| crystal | case | method | remark | mean electronic polarisability at zero frequency [Å^3] |
|---|---|---|---|---|
| gaseous InH2(NH3) | name: amminedihydridoindium | ωB97M-V without VV10//ωB97X-D3(BJ) | not checked against measurements | 9.94 |